DFT results

We ran r2SCANh on Be1 Cl12 Hf4 Zr2 in P-1 and found that its magnetic moment per atom is 0.00 μB per atom.
We ran r²SCAN on Hf1 W7 in C2/m and found that its magnetic moment per atom is 0.00 μB per atom.